First-principles data

compound & symmetry & system & theory & strain energy [meV/atom] & ⟨σ_∥⟩ (tension positive) [GPa] \\
\hline
Ge5SiN8 & Pm & -2% biaxial strain in the (100) plane & GGA-PBEsol & 11.01 & -7.430 \\